Relaxed structures from a DFT study of these cases:
- an O vacancy with added 2 H near the interface of orthorhombic Hf0.5Zr0.5O2(100) on amorphous SiO2
- an O vacancy near the interface of orthorhombic Hf0.5Zr0.5O2(100) on amorphous SiO2

They can include metastable forms and reference structures, such as a clean host or a free molecule. Learned potentials proposed many of the starting structures, and made any amorphous part.

A periodic cell (H2Hf25O173Si37Zr25), relaxed in r2SCAN:
262
Lattice="11.3069 0 0 0.0483 11.343 0 0 0 25.8547" pbc="T T T"
O 9.672 7.992 0.002
O 11.174 10.273 0.026
O 6.716 1.067 0.138
O 2.863 6.006 0.162
O 4.93 7.648 0.219
O 7.249 8.835 0.242
O 9.294 1.88 0.284
O 0.329 6.782 0.317
O 4.87 4.12 0.39
O 2.433 10.92 0.365
Zr 2.402 1.848 0.942
Zr 9.107 4.123 0.943
Hf 1.083 4.975 0.944
Hf 3.538 9.294 1.044
Zr 11.278 8.61 1.188
Hf 5.908 2.784 1.343
Zr 4.631 5.839 1.297
Zr 6.818 10.693 1.257
Hf 10.453 0.611 1.434
Hf 8.218 7.397 1.395
O 8.783 10.736 1.738
O 4.245 1.601 1.759
O 10.909 3.681 1.82
O 6.585 6.196 1.851
O 1.844 8.452 1.877
O 7.681 3.322 2.424
O 2.021 3.416 2.426
O 5.299 10.087 2.388
O 0.923 1.095 2.456
O 8.889 5.611 2.574
O 4.138 7.917 2.643
O 9.896 7.931 2.561
O 6.49 1.015 2.714
O 3.193 5.595 2.664
O 11.023 10.239 2.682
O 0.688 6.126 2.933
O 5.279 4.028 2.993
O 7.464 8.677 2.954
O 2.991 10.735 3.023
O 9.773 1.611 3.112
Zr 4.584 0.533 3.58
Zr 0.26 2.856 3.619
Zr 7.058 5.114 3.647
Zr 2.396 7.345 3.631
Zr 9.254 9.697 3.714
Hf 5.623 8.571 3.938
Hf 7.943 1.815 4.016
Hf 3.419 4.09 4.015
Hf 10.299 6.302 4.025
Hf 1.245 10.886 3.981
O 3.465 1.985 4.439
O 5.808 6.529 4.448
O 10.315 4.228 4.503
O 1.214 8.817 4.504
O 8.05 11.095 4.546
O 0.498 1.289 5.042
O 5.018 10.335 5.008
O 7.288 3.548 5.061
O 2.748 5.824 5.12
O 9.555 8.101 5.059
O 1.675 3.563 5.224
O 8.466 5.82 5.213
O 3.926 8.088 5.245
O 6.098 1.311 5.254
O 10.637 10.41 5.264
O 4.659 4.243 5.712
O 0.171 6.518 5.716
O 6.943 8.822 5.658
O 2.443 11.091 5.724
O 9.135 1.986 5.777
Zr 6.7 10.877 6.159
Zr 2.355 1.815 6.296
Zr 9.101 4.075 6.302
Zr 4.567 6.361 6.288
Zr 11.321 8.669 6.318
Hf 10.431 0.647 6.621
Hf 1.373 5.153 6.645
Hf 8.128 7.419 6.605
Hf 3.568 9.667 6.635
Hf 5.857 2.892 6.664
O 10.955 3.963 7.142
O 6.43 6.175 7.078
O 1.909 8.5 7.109
O 4.177 1.711 7.209
O 8.582 10.887 7.297
O 0.84 1.194 7.604
O 9.888 7.93 7.649
O 7.622 3.46 7.732
O 3.158 5.669 7.69
O 5.346 10.245 7.657
H 8.048 0.266 7.764
O 4.291 7.987 7.85
O 11.043 10.266 7.768
O 6.621 1.184 7.871
O 2.035 3.41 7.913
O 8.788 5.68 7.853
O 7.448 8.419 8.303
O 9.731 1.748 8.447
O 5.26 3.956 8.431
O 0.76 6.216 8.359
O 3.011 10.784 8.393
Zr 0.225 2.924 8.91
Zr 6.936 5.263 8.912
Zr 2.517 7.428 8.886
Zr 4.837 0.563 9.019
Hf 1.142 10.832 9.145
Hf 10.225 6.449 9.169
Zr 8.832 9.758 9.225
Hf 5.684 8.801 9.29
Hf 7.91 1.998 9.36
Hf 3.446 4.013 9.366
O 1.182 8.757 9.613
O 5.73 6.658 9.687
O 10.278 4.318 9.853
O 3.544 1.957 9.993
O 0.56 1.256 10.106
O 2.747 5.814 10.263
O 9.643 8.131 10.274
O 8.417 6.031 10.424
O 10.657 10.357 10.406
O 7.368 3.725 10.486
O 3.883 8.188 10.489
O 4.88 10.44 10.51
O 6.188 1.536 10.572
O 1.604 3.553 10.614
O 7.252 9.079 10.82
H 10.214 2.487 11.003
O 4.696 4.328 11.046
O 11.33 6.531 11.025
O 2.136 10.843 11.135
O 9.298 2.259 11.234
Zr 4.475 6.44 11.434
Zr 2.177 1.534 11.501
Zr 0.211 8.663 11.454
Zr 9.026 4.453 11.571
Zr 6.774 11.045 11.555
Hf 10.001 0.298 11.798
Hf 1.279 5.28 11.861
Hf 8.292 7.63 11.861
Hf 5.909 3.105 12.148
O 6.431 6.461 12.144
O 1.921 8.246 12.243
Hf 3.451 9.6 12.224
O 10.871 4.03 12.538
O 0.275 1.52 12.625
O 8.44 11.163 12.681
O 3.062 5.815 12.849
O 3.502 0.976 12.93
O 9.954 8.191 12.911
O 11.043 10.319 13.021
O 6.089 1.325 13.091
O 8.802 5.905 13.07
O 4.638 7.815 13.128
O 5.229 10.397 13.142
O 1.906 3.318 13.276
O 7.468 3.906 13.257
Si 0.297 2.903 13.434
Si 6.127 7.341 13.543
O 7.306 8.398 13.49
O 4.543 3.464 13.6
Si 4.835 0.512 13.77
O 0.841 5.913 13.772
Si 10.409 9.248 14.073
O 2.738 9.912 14.111
Si 7.804 5.241 14.2
Si 2.324 6.166 14.325
Si 3.165 3.547 14.401
O 6.492 6.142 14.623
O 11.068 2.711 14.898
O 0.384 8.69 14.857
Si 1.966 8.969 15.144
O 2.891 4.918 15.2
O 2.64 7.486 15.172
O 9.266 9.575 15.168
O 4.8 0.724 15.394
O 2.869 2.372 15.479
O 8.665 5.025 15.54
O 0.389 0.29 15.975
Si 11.084 1.759 16.205
Si 4.123 1.858 16.361
O 5.063 3.19 16.547
O 9.577 7.348 16.505
O 9.525 1.565 16.595
Si 9.284 8.94 16.673
O 1.888 9.59 16.665
Si 9.433 5.766 16.774
O 10.815 4.97 17.056
Si 0.633 10.492 17.14
O 0.562 2.599 17.342
O 7.51 3.077 17.312
O 10.543 9.671 17.41
O 7.861 9.151 17.471
Si 6.056 3.593 17.76
O 3.697 1.407 17.866
Si 8.699 2.151 17.851
Si 11.091 3.778 18.137
O 6.13 5.167 18.168
O 8.677 5.566 18.172
O 0.951 11.309 18.505
O 8.056 0.923 18.666
O 9.737 3.062 18.714
Si 7.116 8.914 18.924
Si 7.364 5.809 19.045
O 5.581 2.749 19.054
O 5.495 9.052 19.183
Si 4.268 1.849 19.338
O 7.348 7.382 19.337
O 0.664 4.309 19.353
O 1.266 6.892 19.686
O 7.812 9.961 19.944
Si 8.466 0.07 19.972
Si 0.343 10.947 19.959
O 10.095 11.271 20.021
O 4.717 0.529 20.13
O 0.551 9.368 20.095
O 3.303 2.66 20.38
Si 1.157 5.428 20.375
O 3.091 8.711 20.384
O 7.485 5.054 20.459
Si 1.554 8.225 20.569
Si 4.697 8.778 20.594
O 2.628 5.097 20.924
O 0.994 0.44 21.133
O 5.081 4.367 21.2
O 8.028 0.906 21.259
O 5.194 7.426 21.342
Si 3.571 3.905 21.422
Si 4.693 0.15 21.709
Si 6.578 4.607 21.716
O 0.175 5.516 21.665
O 5.058 9.92 21.691
O 1.099 7.923 22.101
O 7.205 3.245 22.288
O 3.27 0.421 22.367
Si 7.253 1.648 22.43
O 5.769 1.022 22.54
Si 1.697 0.654 22.556
Si 0.454 6.613 22.831
O 6.488 5.758 22.856
Si 5.455 7.01 22.891
O 3.381 3.667 23.021
O 1.395 2.135 23.141
O 4.073 6.673 23.644
O 10.4 6.782 23.68
O 6.16 8.213 23.739
O 1.227 10.924 23.667
O 8.105 1.385 23.785
O 1.604 6.184 23.867
Si 2.506 2.853 24.123
Si 2.815 6.934 24.662
O 3.302 1.734 24.958
O 2.643 8.467 25.152
Si 5.868 8.672 25.243
Si 7.922 1.901 25.279
Si 10.182 6.448 25.268
Si 1.126 11.103 25.254
O 1.863 3.588 25.476
O 10.678 4.798 25.517
O 7.431 3.406 25.633
O 5.194 10.1 25.616
O 0.58 1.229 25.777
O 8.632 5.901 25.809

A periodic cell (H2Hf25O173Si37Zr25), relaxed in r2SCAN:
262
Lattice="11.3069 0 0 0.0483 11.343 0 0 0 25.8547" pbc="T T T"
O 9.683 7.987 0.004
O 11.182 10.271 0.023
O 6.727 1.062 0.143
O 2.876 6.005 0.158
O 4.944 7.644 0.218
O 7.261 8.834 0.247
O 9.303 1.876 0.286
O 0.342 6.779 0.318
O 4.873 4.111 0.401
O 2.441 10.918 0.367
Zr 2.414 1.844 0.946
Zr 9.118 4.12 0.947
Hf 1.095 4.973 0.95
Hf 3.548 9.292 1.048
Zr 11.289 8.608 1.186
Zr 4.641 5.836 1.296
Zr 6.826 10.69 1.264
Hf 10.463 0.608 1.438
Hf 5.916 2.776 1.353
Hf 8.228 7.39 1.396
O 8.793 10.733 1.744
O 4.252 1.59 1.765
O 10.921 3.676 1.825
O 6.598 6.182 1.848
O 1.855 8.444 1.879
O 7.692 3.313 2.433
O 2.031 3.409 2.435
O 5.309 10.08 2.393
O 0.934 1.089 2.464
O 8.903 5.602 2.571
O 4.151 7.909 2.64
O 9.908 7.926 2.561
O 6.494 1.011 2.724
O 3.205 5.587 2.665
O 11.037 10.233 2.677
O 0.702 6.119 2.936
O 5.289 4.013 3.003
O 7.474 8.665 2.957
O 3 10.723 3.028
O 9.784 1.604 3.117
Zr 4.591 0.524 3.591
Zr 0.273 2.848 3.623
Zr 7.066 5.102 3.648
Zr 2.412 7.337 3.63
Zr 9.264 9.695 3.712
Hf 5.634 8.564 3.94
Hf 7.95 1.806 4.026
Hf 3.427 4.079 4.021
Hf 10.311 6.296 4.021
Hf 1.254 10.88 3.985
O 3.473 1.975 4.448
O 5.815 6.519 4.443
O 10.332 4.221 4.508
O 1.224 8.809 4.508
O 8.049 11.083 4.545
O 5.029 10.327 5.013
O 0.513 1.284 5.055
O 7.296 3.54 5.074
O 2.748 5.814 5.122
O 9.566 8.09 5.058
O 1.686 3.55 5.234
O 8.476 5.806 5.194
O 3.934 8.076 5.24
O 10.642 10.405 5.247
O 6.11 1.303 5.276
O 4.662 4.223 5.72
O 0.157 6.506 5.733
O 6.95 8.813 5.662
O 2.452 11.087 5.731
O 9.147 1.977 5.774
Zr 6.711 10.87 6.177
Zr 2.364 1.811 6.314
Zr 9.126 4.065 6.301
Zr 4.566 6.345 6.29
Zr 11.33 8.665 6.312
Hf 10.456 0.644 6.621
Hf 8.129 7.391 6.571
Hf 3.572 9.651 6.628
Hf 5.869 2.889 6.682
Hf 1.371 5.135 6.657
O 6.435 6.138 7.048
O 1.917 8.484 7.106
O 4.192 1.704 7.223
O 10.967 3.944 7.154
O 8.608 10.876 7.286
O 0.857 1.187 7.631
H 8.111 0.287 7.736
O 3.157 5.651 7.691
O 9.834 8.011 7.682
O 5.341 10.221 7.651
O 11.107 10.259 7.718
O 7.645 3.462 7.757
O 8.821 5.689 7.814
O 4.29 7.967 7.85
O 6.648 1.156 7.905
O 2.022 3.399 7.941
O 0.759 6.241 8.344
O 7.408 8.32 8.293
O 9.744 1.754 8.416
O 5.266 3.949 8.435
O 3.031 10.773 8.396
Zr 6.958 5.288 8.906
Zr 2.515 7.416 8.887
Zr 4.854 0.543 9.018
Zr 0.195 2.899 8.965
Hf 1.161 10.82 9.13
Hf 10.234 6.442 9.175
Zr 8.801 9.627 9.152
Hf 5.675 8.781 9.295
Hf 7.94 2.075 9.384
Hf 3.453 4.001 9.364
O 1.191 8.767 9.616
O 5.71 6.635 9.685
O 10.305 4.362 9.813
H 8.337 0.135 9.928
O 3.571 1.936 9.994
O 0.553 1.216 10.145
O 2.751 5.796 10.258
O 9.663 8.109 10.288
O 10.623 10.375 10.344
O 8.438 5.994 10.402
O 7.296 3.766 10.454
O 3.872 8.166 10.5
O 4.88 10.416 10.519
O 6.244 1.461 10.598
O 1.613 3.529 10.626
O 7.277 9.04 10.812
O 0.059 6.55 11.014
O 9.176 2.242 11.127
O 4.675 4.295 11.075
O 2.151 10.843 11.144
Zr 4.484 6.412 11.437
Zr 0.188 8.703 11.446
Zr 2.209 1.541 11.504
Zr 9.077 4.318 11.513
Hf 10.135 0.474 11.65
Zr 6.7 10.983 11.669
Hf 1.281 5.282 11.862
Hf 8.324 7.575 11.856
O 6.437 6.452 12.134
Hf 5.928 3.087 12.155
Hf 3.433 9.571 12.218
O 1.893 8.274 12.261
O 8.51 11.155 12.396
O 10.9 4.02 12.526
O 0.341 1.524 12.666
O 3.052 5.844 12.847
O 3.519 1.008 12.946
O 9.959 8.213 12.913
O 8.826 5.851 13.021
O 11.008 10.385 12.956
O 6.107 1.302 13.137
O 4.652 7.812 13.128
O 5.227 10.411 13.158
O 1.939 3.347 13.285
O 7.462 3.875 13.265
Si 0.335 2.925 13.443
Si 6.144 7.337 13.53
O 7.31 8.411 13.457
O 4.577 3.469 13.623
Si 4.821 0.529 13.807
O 0.836 5.911 13.776
Si 10.396 9.326 14.032
O 2.766 9.935 14.114
Si 7.834 5.223 14.169
Si 2.314 6.186 14.326
Si 3.193 3.575 14.41
O 6.535 6.146 14.606
O 0.374 8.783 14.826
O 11.081 2.748 14.899
Si 1.957 9.008 15.136
O 9.252 9.635 15.138
O 2.918 4.953 15.199
O 2.606 7.514 15.168
O 4.782 0.725 15.428
O 2.874 2.402 15.488
O 8.698 5.025 15.514
O 0.391 0.326 15.972
Si 11.092 1.796 16.206
Si 4.113 1.879 16.383
O 9.568 7.38 16.454
O 9.533 1.607 16.594
O 5.065 3.202 16.557
Si 9.274 8.972 16.635
Si 9.44 5.797 16.744
O 1.88 9.619 16.661
O 10.828 5.02 17.059
Si 0.621 10.52 17.13
O 0.57 2.639 17.341
O 7.512 3.105 17.321
O 7.852 9.171 17.444
O 10.529 9.698 17.387
Si 6.057 3.614 17.767
O 3.684 1.434 17.887
Si 8.712 2.191 17.854
Si 11.103 3.822 18.132
O 8.668 5.604 18.135
O 6.123 5.189 18.168
O 0.935 11.333 18.499
O 8.081 0.957 18.671
O 9.747 3.111 18.711
Si 7.119 8.937 18.905
Si 7.367 5.835 19.027
O 5.583 2.769 19.062
O 5.499 9.075 19.177
O 0.687 4.339 19.347
O 7.351 7.407 19.326
Si 4.271 1.871 19.353
O 1.298 6.915 19.69
O 7.821 9.983 19.919
Si 8.476 0.089 19.971
Si 0.35 10.964 19.96
O 10.103 11.284 20.044
O 4.725 0.547 20.136
O 0.567 9.385 20.087
O 3.312 2.677 20.401
O 7.496 5.075 20.44
Si 1.179 5.451 20.376
O 3.106 8.746 20.403
Si 1.571 8.249 20.576
Si 4.715 8.803 20.597
O 2.643 5.115 20.939
O 1.013 0.453 21.131
O 5.096 4.383 21.209
O 8.023 0.912 21.262
O 5.207 7.446 21.34
Si 3.586 3.924 21.438
Si 4.708 0.168 21.715
Si 6.599 4.628 21.705
O 0.186 5.539 21.658
O 5.092 9.942 21.692
O 1.103 7.946 22.104
O 7.23 3.266 22.276
O 3.283 0.419 22.375
Si 7.261 1.669 22.43
O 5.772 1.057 22.545
Si 1.71 0.661 22.557
O 6.513 5.779 22.845
Si 0.465 6.63 22.83
Si 5.471 7.024 22.887
O 3.397 3.681 23.037
O 1.413 2.143 23.143
O 4.092 6.677 23.642
O 10.412 6.783 23.683
O 6.172 8.226 23.74
O 1.234 10.932 23.667
O 8.111 1.401 23.785
O 1.619 6.196 23.86
Si 2.522 2.857 24.13
Si 2.831 6.937 24.66
O 3.314 1.733 24.963
O 2.658 8.468 25.154
Si 5.88 8.674 25.247
Si 7.929 1.901 25.284
Si 10.195 6.444 25.27
Si 1.135 11.104 25.255
O 1.875 3.587 25.484
O 10.69 4.795 25.521
O 7.437 3.404 25.644
O 5.204 10.1 25.624
O 0.589 1.229 25.783
O 8.644 5.896 25.807

A periodic cell (H2Hf25O173Si37Zr25), relaxed in r2SCAN:
262
Lattice="11.3069 0 0 0.0483 11.343 0 0 0 25.8547" pbc="T T T"
O 9.69 7.997 0.003
O 11.194 10.276 0.02
O 6.732 1.071 0.139
O 2.879 6.01 0.164
O 4.941 7.655 0.232
O 9.31 1.875 0.274
O 0.345 6.78 0.315
O 7.262 8.838 0.268
O 4.876 4.111 0.393
O 2.451 10.923 0.375
Zr 2.433 1.846 0.949
Zr 9.122 4.12 0.937
Hf 1.097 4.971 0.936
Hf 3.561 9.307 1.074
Zr 11.308 8.612 1.179
Hf 5.918 2.778 1.348
Zr 4.654 5.836 1.288
Zr 6.838 10.708 1.267
Hf 10.477 0.612 1.431
Hf 8.242 7.398 1.403
O 8.803 10.731 1.739
O 4.264 1.588 1.775
O 10.926 3.678 1.815
O 6.606 6.187 1.843
O 1.874 8.439 1.881
O 7.701 3.318 2.416
O 2.041 3.42 2.428
O 5.349 10.089 2.423
O 0.953 1.091 2.458
O 8.909 5.607 2.575
O 9.934 7.927 2.551
O 6.5 1.025 2.723
O 3.236 5.599 2.672
O 4.181 7.935 2.673
O 11.053 10.239 2.674
O 0.724 6.111 2.926
O 5.301 4.025 2.995
O 7.504 8.645 3.001
O 3.028 10.716 3.03
O 9.796 1.61 3.102
Zr 4.622 0.513 3.625
Zr 0.28 2.851 3.615
Zr 7.068 5.109 3.639
Zr 2.442 7.341 3.629
Zr 9.281 9.704 3.714
Hf 7.957 1.816 4.007
Hf 3.436 4.083 4.018
Hf 10.336 6.29 3.998
Hf 5.665 8.594 3.985
Hf 1.272 10.884 3.983
O 3.498 1.983 4.451
O 10.347 4.228 4.502
O 5.856 6.541 4.47
O 1.244 8.802 4.495
O 8.076 11.091 4.529
O 0.514 1.284 5.04
O 9.577 8.081 5.037
O 7.304 3.554 5.052
O 2.761 5.823 5.12
O 5.078 10.341 5.061
O 1.694 3.557 5.226
O 8.5 5.802 5.206
O 6.16 1.31 5.291
O 3.955 8.084 5.266
O 10.7 10.387 5.258
O 9.163 2 5.738
O 4.676 4.251 5.71
O 0.188 6.53 5.711
O 2.477 11.081 5.723
O 6.969 8.811 5.768
Zr 2.342 1.804 6.301
Zr 9.13 4.051 6.31
Zr 4.582 6.351 6.299
Zr 0.066 8.646 6.282
Zr 6.848 10.931 6.296
Hf 8.157 7.364 6.518
Hf 10.396 0.64 6.611
Hf 1.381 5.145 6.644
Hf 3.647 9.678 6.633
Hf 5.862 2.881 6.656
O 10.978 3.998 7.14
O 6.445 6.184 7.077
O 1.928 8.546 7.112
O 4.163 1.71 7.211
O 8.67 10.837 7.199
O 0.848 1.154 7.616
O 9.852 7.998 7.645
O 7.624 3.448 7.721
O 3.151 5.661 7.689
O 5.415 10.223 7.716
O 8.796 5.698 7.842
O 11.059 10.26 7.798
O 6.567 1.193 7.904
O 2.012 3.402 7.931
O 4.28 7.985 7.874
O 9.769 1.871 8.339
O 0.746 6.271 8.331
O 5.238 3.95 8.416
O 7.483 8.361 8.441
O 3.071 10.787 8.39
Zr 0.189 2.914 8.939
Zr 6.917 5.219 8.912
Zr 2.5 7.422 8.879
Zr 9.19 9.835 8.941
Zr 4.839 0.595 9.016
Hf 1.22 10.832 9.141
Hf 10.219 6.457 9.181
H 7.824 7.799 9.155
Hf 7.943 1.956 9.323
Hf 3.432 4.014 9.361
Hf 5.573 8.813 9.4
O 1.193 8.762 9.626
O 5.694 6.621 9.68
H 8.763 0.235 9.84
O 10.323 4.396 9.816
O 3.544 1.947 9.99
O 0.543 1.222 10.131
O 9.526 8.18 10.243
O 2.727 5.803 10.253
O 7.301 3.706 10.411
O 8.39 6.006 10.395
O 10.73 10.344 10.358
O 3.847 8.174 10.531
O 4.807 10.466 10.522
O 6.227 1.445 10.609
O 1.604 3.536 10.626
O 11.31 6.58 11.013
O 6.867 8.834 11.019
O 9.167 2.231 11.129
O 4.674 4.282 11.056
O 2.143 10.856 11.144
Zr 4.481 6.392 11.447
Zr 2.194 1.556 11.517
Zr 9.05 4.298 11.485
Zr 0.161 8.681 11.464
Hf 10.133 0.479 11.598
Zr 6.644 10.913 11.669
Hf 1.24 5.283 11.841
Hf 8.239 7.566 11.899
Hf 5.934 3.047 12.129
O 6.398 6.325 12.195
O 8.509 11.001 12.21
O 1.861 8.277 12.279
Hf 3.397 9.582 12.25
O 10.88 4.014 12.51
O 0.319 1.522 12.655
O 3.008 5.83 12.82
O 3.502 0.977 12.945
O 9.909 8.219 12.902
O 8.797 5.82 13.005
O 10.972 10.395 12.955
O 6.098 1.256 13.132
O 7.489 3.803 13.248
O 4.635 7.742 13.168
O 5.18 10.365 13.199
O 1.924 3.33 13.268
Si 0.314 2.924 13.431
O 4.563 3.436 13.591
Si 6.105 7.215 13.597
O 7.3 8.26 13.591
Si 4.806 0.506 13.815
O 0.805 5.892 13.763
Si 10.351 9.334 14.021
O 2.712 9.926 14.13
Si 7.833 5.155 14.163
Si 2.285 6.171 14.308
Si 3.186 3.559 14.388
O 6.497 6.002 14.65
O 0.322 8.771 14.816
O 11.075 2.751 14.891
Si 1.902 8.988 15.142
O 9.212 9.655 15.128
O 2.913 4.943 15.17
O 2.553 7.496 15.164
O 4.766 0.719 15.433
O 2.862 2.397 15.476
O 8.733 4.994 15.492
O 0.372 0.33 15.972
Si 11.082 1.805 16.201
Si 4.096 1.878 16.38
O 9.534 7.384 16.431
O 9.521 1.623 16.584
O 5.048 3.201 16.551
Si 9.235 8.976 16.619
Si 9.432 5.799 16.727
O 1.825 9.596 16.667
O 10.829 5.046 17.07
Si 0.581 10.52 17.13
O 0.559 2.651 17.334
O 7.497 3.109 17.314
O 7.814 9.172 17.429
O 10.483 9.706 17.379
Si 8.702 2.203 17.847
Si 6.04 3.616 17.76
O 3.664 1.439 17.884
Si 11.097 3.835 18.13
O 8.641 5.607 18.108
O 6.101 5.189 18.168
O 0.9 11.337 18.496
O 8.084 0.962 18.661
O 9.736 3.126 18.701
Si 7.098 8.94 18.896
Si 7.352 5.838 19.015
O 5.572 2.767 19.054
O 5.481 9.076 19.179
Si 4.259 1.871 19.348
O 7.336 7.41 19.315
O 0.682 4.34 19.351
O 1.298 6.917 19.692
O 7.805 9.988 19.905
Si 8.463 0.091 19.964
Si 0.334 10.963 19.964
O 4.715 0.545 20.127
O 0.559 9.384 20.08
O 10.088 11.277 20.064
O 3.307 2.679 20.401
O 7.491 5.082 20.43
Si 1.179 5.452 20.378
O 3.099 8.755 20.412
Si 1.565 8.253 20.576
Si 4.708 8.811 20.604
O 2.646 5.117 20.937
O 1.006 0.45 21.131
O 8.002 0.919 21.248
O 5.097 4.385 21.207
Si 3.587 3.925 21.436
O 5.203 7.457 21.351
Si 4.705 0.177 21.709
Si 6.6 4.637 21.7
O 0.192 5.541 21.664
O 5.095 9.952 21.694
O 1.097 7.954 22.104
O 7.238 3.278 22.273
O 3.279 0.425 22.367
Si 7.254 1.681 22.422
O 5.76 1.079 22.535
Si 1.707 0.662 22.554
O 6.514 5.788 22.841
Si 0.468 6.636 22.833
Si 5.473 7.033 22.896
O 3.399 3.682 23.034
O 1.414 2.144 23.142
O 4.097 6.686 23.656
O 10.412 6.79 23.681
O 1.243 10.932 23.668
O 8.105 1.401 23.775
O 6.176 8.231 23.755
O 1.623 6.211 23.864
Si 2.526 2.856 24.127
Si 2.833 6.951 24.67
O 3.321 1.733 24.959
O 2.66 8.48 25.167
Si 7.935 1.906 25.273
Si 10.197 6.452 25.268
Si 5.883 8.68 25.262
Si 1.149 11.107 25.256
O 1.883 3.589 25.478
O 10.692 4.799 25.511
O 7.446 3.41 25.63
O 5.213 10.109 25.643
O 0.602 1.233 25.782
O 8.65 5.905 25.813
